Computed values

compound	space group	functional	remark	result
ordered ZnS$_{0.8}$Se$_{0.2}$	No. 160	Stillinger-Weber (force field)	-	elastic constant C44 25.43 GPa; Poisson's ratio (Hill average) 0.353; longitudinal speed of sound in a polycrystal 5.238 km/s; transverse speed of sound in a polycrystal 2.499 km/s; elastic Debye temperature 306.1 K
V4InSiC2	P-6m2	MACE-MPA-0 (machine-learned potential)	-	elastic constant C44 80.97 GPa; Poisson's ratio (Hill average) 0.281; longitudinal speed of sound in a polycrystal 6.699 km/s; transverse speed of sound in a polycrystal 3.699 km/s; elastic Debye temperature 530.8 K
LuZrPSe	No. 160	PET-MAD-S 1.6 (machine-learned potential)	-	elastic constant C44 71.23 GPa; Poisson's ratio (Hill average) 0.263; longitudinal speed of sound in a polycrystal 4.838 km/s; transverse speed of sound in a polycrystal 2.744 km/s; elastic Debye temperature 331.4 K
CaPdBi	No. 216	DFT (LDA)	-	elastic constant C44 23.46 GPa; Poisson's ratio (Hill average) 0.328; longitudinal speed of sound in a polycrystal 3.674 km/s; transverse speed of sound in a polycrystal 1.861 km/s; elastic Debye temperature 214.9 K
SrAu$_{3}$	No. 166	PET-OMat-S (machine-learned potential)	-	elastic constant C44 14.86 GPa; Poisson's ratio (Hill average) 0.371; longitudinal speed of sound in a polycrystal 2.595 km/s; transverse speed of sound in a polycrystal 1.176 km/s; elastic Debye temperature 135.5 K
PdNiSi	No. 129	PET-OMat-S (machine-learned potential)	-	elastic constant C44 62.29 GPa; Poisson's ratio (Hill average) 0.350; longitudinal speed of sound in a polycrystal 5.640 km/s; transverse speed of sound in a polycrystal 2.705 km/s; elastic Debye temperature 386.7 K
Y$_{2}$PdN$_{2}$	No. 139	MACE-MPA-0 (machine-learned potential)	-	elastic constant C44 50.71 GPa; Poisson's ratio (Hill average) 0.270; longitudinal speed of sound in a polycrystal 5.684 km/s; transverse speed of sound in a polycrystal 3.191 km/s; elastic Debye temperature 426.6 K
Li2MgCdSb2	P-4m2	MACE-MPA-0 (machine-learned potential)	-	elastic constant C44 16.89 GPa; Poisson's ratio (Hill average) 0.335; longitudinal speed of sound in a polycrystal 3.584 km/s; transverse speed of sound in a polycrystal 1.785 km/s; elastic Debye temperature 204.9 K
WIr2Si2	P-3m1	PET-MAD-S 1.6 (machine-learned potential)	doubtful: it relaxed to a cell whose proportions differ from the given one's by over 8%	elastic constant C44 80.36 GPa; Poisson's ratio (Hill average) 0.424; longitudinal speed of sound in a polycrystal 4.264 km/s; transverse speed of sound in a polycrystal 1.545 km/s; elastic Debye temperature 211.7 K
MgTiCu$_{2}$	No. 225	DFT-r2SCAN	-	elastic constant C44 85.72 GPa; Poisson's ratio (Hill average) 0.279; longitudinal speed of sound in a polycrystal 5.783 km/s; transverse speed of sound in a polycrystal 3.201 km/s; elastic Debye temperature 436.6 K
ScVB4	P6/mmm	PET-MAD-S 1.6 (machine-learned potential)	-	elastic constant C44 191.5 GPa; Poisson's ratio (Hill average) 0.101; longitudinal speed of sound in a polycrystal 10.02 km/s; transverse speed of sound in a polycrystal 6.675 km/s; elastic Debye temperature 1052 K
B$_{3}$GaP$_{4}$	No. 156	DFT-HSE06	-	elastic constant C44 96.96 GPa; Poisson's ratio (Hill average) 0.166; Vickers hardness (empirical estimate) 18.24 GPa; longitudinal speed of sound in a polycrystal 9.320 km/s; transverse speed of sound in a polycrystal 5.900 km/s; elastic Debye temperature 811.0 K
ordered K$_{2}$S$_{0.5}$Se$_{0.5}$	No. 123	PET-OMat-S (machine-learned potential)	-	elastic constant C44 7.54 GPa; Poisson's ratio (Hill average) 0.300; longitudinal speed of sound in a polycrystal 3.787 km/s; transverse speed of sound in a polycrystal 2.022 km/s; elastic Debye temperature 202.2 K
Ca$_{2}$ZnY	No. 99	PET-OMAD-S (machine-learned potential)	-	elastic constant C44 20.38 GPa; Poisson's ratio (Hill average) 0.240; longitudinal speed of sound in a polycrystal 4.029 km/s; transverse speed of sound in a polycrystal 2.357 km/s; elastic Debye temperature 250.0 K
GaAl2B2P5	R3m	PET-OMat-S (machine-learned potential)	-	elastic constant C44 51.11 GPa; Poisson's ratio (Hill average) 0.252; Vickers hardness (empirical estimate) 8.913 GPa; longitudinal speed of sound in a polycrystal 7.800 km/s; transverse speed of sound in a polycrystal 4.493 km/s; elastic Debye temperature 577.1 K
Y$_{2}$LuAlS$_{6}$	No. 146	MACE-MPA-0+D3(BJ) (machine-learned potential)	-	elastic constant C44 36.56 GPa; Poisson's ratio (Hill average) 0.339; longitudinal speed of sound in a polycrystal 5.253 km/s; transverse speed of sound in a polycrystal 2.596 km/s; elastic Debye temperature 310.5 K
Ta$_{3}$Mo$_{5}$	No. 99	PET-MAD-S 1.6 (machine-learned potential)	-	elastic constant C44 85.00 GPa; Poisson's ratio (Hill average) 0.279; longitudinal speed of sound in a polycrystal 4.815 km/s; transverse speed of sound in a polycrystal 2.665 km/s; elastic Debye temperature 346.7 K
Mg2InN	R-3m	PET-OMat-S (machine-learned potential)	-	elastic constant C44 9.47 GPa; Poisson's ratio (Hill average) 0.292
CaScGa	No. 194	PET-OMat-S (machine-learned potential)	-	elastic constant C44 41.83 GPa; Poisson's ratio (Hill average) 0.207; longitudinal speed of sound in a polycrystal 5.005 km/s; transverse speed of sound in a polycrystal 3.042 km/s; elastic Debye temperature 346.6 K
Ba$_{2}$AgP	No. 166	PET-OMAD-S (machine-learned potential)	-	elastic constant C44 16.44 GPa; Poisson's ratio (Hill average) 0.283; longitudinal speed of sound in a polycrystal 2.888 km/s; transverse speed of sound in a polycrystal 1.589 km/s; elastic Debye temperature 158.6 K
NaLiBe2As2	P-3m1	MACE-MPA-0 (machine-learned potential)	-	elastic constant C44 25.21 GPa; Poisson's ratio (Hill average) 0.225; longitudinal speed of sound in a polycrystal 5.716 km/s; transverse speed of sound in a polycrystal 3.405 km/s; elastic Debye temperature 434.8 K
AgIn$_{2}$	No. 225	DFT-PBEsol	-	elastic constant C44 20.33 GPa; Poisson's ratio (Hill average) 0.364; longitudinal speed of sound in a polycrystal 3.195 km/s; transverse speed of sound in a polycrystal 1.476 km/s; elastic Debye temperature 172.7 K
ZnLaSn	No. 139	DFT-PBEsol	-	elastic constant C44 20.70 GPa; Drude plasma energy (mean over directions) 2.982 eV; Drude plasma energy (in the basal plane) 3.247 eV; Drude plasma energy (along c) 2.363 eV; resistivity times mean free path, ρλ (mean over directions) 23.36 10⁻¹⁶ Ω m²; resistivity times mean free path, ρλ (in the basal plane) 21.64 10⁻¹⁶ Ω m²
AgZnVS4	I-4	PET-OMAD-S (machine-learned potential)	-	elastic constant C44 14.60 GPa; highest zone-centre vibration of the computed cell 458.1 cm⁻¹; Poisson's ratio (Hill average) 0.321; longitudinal speed of sound in a polycrystal 3.485 km/s; transverse speed of sound in a polycrystal 1.790 km/s; elastic Debye temperature 213.7 K
AuGa$_{5}$Te$_{8}$	No. 111	PET-OMat-S (machine-learned potential)	-	elastic constant C44 18.72 GPa; Poisson's ratio (Hill average) 0.263; longitudinal speed of sound in a polycrystal 2.891 km/s; transverse speed of sound in a polycrystal 1.639 km/s; elastic Debye temperature 170.6 K
CoPdSi$_{4}$	No. 166	PET-OMat-S (machine-learned potential)	-	elastic constant C44 49.46 GPa; Poisson's ratio (Hill average) 0.357; longitudinal speed of sound in a polycrystal 6.108 km/s; transverse speed of sound in a polycrystal 2.881 km/s; elastic Debye temperature 396.7 K
In6Si5	R-3c	PET-MAD-S 1.6 (machine-learned potential)	-	elastic constant C44 27.23 GPa; Poisson's ratio (Hill average) 0.296; longitudinal speed of sound in a polycrystal 4.289 km/s; transverse speed of sound in a polycrystal 2.308 km/s; elastic Debye temperature 265.9 K
ZrCuSn	No. 187	SevenNet-0 (machine-learned potential)	-	elastic constant C44 37.55 GPa; highest zone-centre vibration of the computed cell 202.9 cm⁻¹; Poisson's ratio (Hill average) 0.396; longitudinal speed of sound in a polycrystal 4.347 km/s; transverse speed of sound in a polycrystal 1.801 km/s; elastic Debye temperature 225.6 K
HfZr$_{2}$PbO$_{8}$	No. 121	DFT-PBEsol	-	elastic constant C44 22.94 GPa; highest zone-centre vibration of the computed cell 668.2 cm⁻¹; Poisson's ratio (Hill average) 0.373; longitudinal speed of sound in a polycrystal 5.489 km/s; transverse speed of sound in a polycrystal 2.466 km/s; elastic Debye temperature 366.6 K
ordered ZrS$_{1.75}$Te$_{0.25}$	No. 160	PET-OMat-S (machine-learned potential)	-	elastic constant C44 25.08 GPa; Poisson's ratio (Hill average) 0.230; longitudinal speed of sound in a polycrystal 4.234 km/s; transverse speed of sound in a polycrystal 2.507 km/s; elastic Debye temperature 283.0 K
Ti$_{2}$RhN	No. 166	PET-OMat-S (machine-learned potential)	-	elastic constant C44 60.15 GPa; Poisson's ratio (Hill average) 0.303; longitudinal speed of sound in a polycrystal 6.800 km/s; transverse speed of sound in a polycrystal 3.617 km/s; elastic Debye temperature 518.5 K
CdTl$_{2}$SiSe$_{4}$	No. 121	PET-OMat-S (machine-learned potential)	-	elastic constant C44 4.02 GPa; Poisson's ratio (Hill average) 0.355; longitudinal speed of sound in a polycrystal 2.318 km/s; transverse speed of sound in a polycrystal 1.098 km/s; elastic Debye temperature 120.4 K